| Compound | System | Functional | Remark | Energy (enthalpy) relative to AbBcA BaCcB stacking [meV per unit cell] | Perpendicular distance between facing atomic planes of neighbouring layers [Å] |
|---|---|---|---|---|---|
| bilayer of α-In2Se3 (fourfold side up) on α-In2Se3 (fourfold side down) midway between AbBcA BaCcB and AbBcA CbAaC stacking | under 4 GPa of vertical compressive stress, atomic planes lettered upward, capitals mark anions | r2SCAN+rVV10 | not checked against measurements; a layer's own planes slip at some shifts, so it may keep its form only by symmetry | 65.67 | 2.718 |